With r²SCAN+D3(BJ)-ATM, we obtain for C4H10N4S2 in P21/c an average volume per atom of 9.8 Å³/atom.